formula & theory & remark & reaction energy with each species adsorbed separately [eV] \\
\hline
AlCl$_2$* dissociation to AlCl* + Cl* at the (321) surface of molybdenum & r2SCAN+rVV10//rev-vdW-DF2 & this method puts whole depositions too far uphill & -0.92 \\